Crystal	Symmetry	System	Functional	Remark	Result
VTi3Si4	#47	under uniaxial strain of -1.2% in the [100] direction	GGA-PBE	-	DOS within ~0.2 eV of EF 0.597 states/eV per atom
MoP	P-6m2	at 4.5 GPa	WC	-	DOS within ~0.2 eV of EF 0.371 states/eV per atom; average Fermi velocity 6.455 10⁵ m/s; Drude ħω_p (rms average over x, y and z) 5.644 eV; ωp (basal plane) 5.334 eV; bare c-axis plasma frequency ωp,c 6.218 eV; direction-averaged resistivity scaling figure of merit (ρ0λ) 10.94 10⁻¹⁶ Ω m²
Lu2MnAlO6	P4/mmm	on the lattice of La2MnAlO6	DFT-LDA	doubtful	DOS(EF) 0.331 states/eV per atom; maximum atom-resolved spin moment 2.343 μ_B
GaSbTe3	#9	-	PBE+D3(BJ)	doubtful: it includes the strain energy of another functional's geometry	ΔEf -0.08 eV per atom